{"compound": "K6AlTe4Cl", "space_group": "P63mc", "method": "r²SCAN+rVV10", "Bader partial charge averaged over K sites [e]": 0.80, "Bader partial charge averaged over Al sites [e]": 1.99, "Bader partial charge averaged over Te sites [e]": -1.48, "Bader partial charge averaged over Cl sites [e]": -0.87}
{"compound": "CdMn3I8", "space_group": "#166", "method": "r²SCAN+U+rVV10", "V/N [Å³/atom]": 34.5}
{"compound": "ScZrPt2Zn2", "space_group": "P-3m1", "method": "DFT (r2SCAN)", "electric field gradient (EFG) Vzz at scandium nuclei [×10²¹ V/m²]": 0.30, "asymmetry parameter of the electric field gradient at Sc": 0.00, "magnitude of the Sc quadrupole coupling constant [MHz]": 1.59, "position of the highest-frequency peak in the scandium NQR spectrum [MHz]": 0.340, "electric field gradient (EFG) Vzz at zirconium nuclei [×10²¹ V/m²]": 1.90, "asymmetry parameter of the electric field gradient at Zr": 0.00}
{"compound": "Sn3O2F2", "space_group": "#62", "method": "r²SCAN+rVV10", "number of electrons in occupied 5s states per Sn atom": 1.6, "mean energy of the filled tin 5s states measured from the valence band edge [eV]": -4.46, "number of electrons in occupied 5p states per Sn atom": 1.2, "mean energy of the filled tin 5p states measured from the valence band edge [eV]": -3.29, "number of electrons in occupied 2p states per O atom": 5.0, "mean energy of the filled oxygen 2p states measured from the valence band edge [eV]": -4.25}
{"compound": "Fe11Ga13O32", "space_group": "#2", "method": "r²SCAN+U", "electron DOS mass mde [m0]": 4.5, "effective density of states for electrons at T = 300 K [cm⁻³]": 2.4e+20, "ΔE to next CB (same spin) [eV]": 0.08, "separation between the spin-up and spin-down conduction band minima [eV]": 0.01, "effective mass (holes) [m0]": 12, "density of states effective mass of holes [m0]": 4.9}
{"compound": "LaScMg2Ag4", "space_group": "#166", "method": "DFT (r2SCAN)", "average Bader volume of La [Å^3]": 23.7, "average Bader volume of Sc [Å^3]": 12.0, "average Bader volume of Mg [Å^3]": 7.8, "average Bader volume of Ag [Å^3]": 30.2}
{"compound": "In2Zr3Te6", "space_group": "#12", "method": "r²SCAN+rVV10", "unscreened intraband plasma energy [eV]": 2.63, "minimum unscreened plasma energy over polarizations [eV]": 1.07, "first (lowest) plasmon energy [eV]": 0.79, "transparency window width above the plasmon energy [eV]": 0.00, "solar absorptivity of the opaque material [%]": 60, "visible light transmission (VLT) through a 10 nm film [%]": 41}
{"compound": "Ba3P6O6N8", "space_group": "#147", "method": "DFT (r2SCAN)", "K0 [GPa]": 96}
{"compound": "C13H9BF2N2O", "space_group": "Cc", "method": "r²SCAN+rVV10 shifted to the HSE06 gap", "zero-frequency electronic refractive index": 1.99, "electronic dielectric constant": 3.96, "refractive index at 589 nm": 2.47, "optical anisotropy Δn in the long-wavelength limit": 0.616, "double refraction for 589 nm light": 1.198, "photon energy hν at the 1 per micron onset of direct absorption [eV]": 2.34}
{"compound": "ordered Ga0.5Al0.5Bi", "space_group": "#122", "method": "r²SCAN+rVV10", "number of electrons in occupied 6p states per Bi atom": 3.4, "mean energy of the filled bismuth 6p states measured from the Fermi level [eV]": -2.88}
{"compound": "CoRh4Ga3", "space_group": "#47", "method": "DFT (r2SCAN)", "magnetic moment per atom [μ_B/atom]": 0.00}
{"compound": "Ba5Ag5Zn2", "space_group": "#12", "method": "DFT (r2SCAN)", "Drude plasma frequency [eV]": 2.76, "r.m.s. Fermi speed [×10⁵ m/s]": 3.74, "ρ·λ [×10⁻¹⁶ Ω m²]": 26.5, "plasma frequency along the direction where it is lowest [eV]": 2.61, "ωp,max [eV]": 2.95, "resistivity–mean free path product along the best axis [×10⁻¹⁶ Ω m²]": 23.3}
{"compound": "La5InS8", "space_group": "#82", "method": "DFT (r2SCAN)", "energy above hull (E_hull) [meV atom⁻¹]": 38, "cohesive energy Ec [eV per atom]": 5.52, "crystal density [g/cc]": 5.16}
{"compound": "Sr2Pt3Zn5", "space_group": "#72", "method": "DFT (r2SCAN)", "unscreened intraband plasma energy [eV]": 3.41, "minimum unscreened plasma energy over polarizations [eV]": 3.16, "first (lowest) plasmon energy [eV]": 11.32, "plasmonic quality factor −ε1/ε2 at 633 nm": 0.58, "solar absorptivity of the opaque material [%]": 35, "visible light transmission (VLT) through a 10 nm film [%]": 31}
{"compound": "CeHo2TmN4", "space_group": "#10", "method": "DFT (r2SCAN)", "net magnetic moment excluding the Ho and Tm 4f moments [μB per formula unit]": 0.53, "μ₀M without Ho and Tm 4f moments [T]": 0.053, "PF in percent, excluding Ho and Tm 4f moments": 69}
{"compound": "Ta6V7", "space_group": "#166", "method": "DFT (r2SCAN)", "real part ε1 of the complex permittivity for 633 nm light": 2.3, "imaginary permittivity ε″ at 633 nm": 33}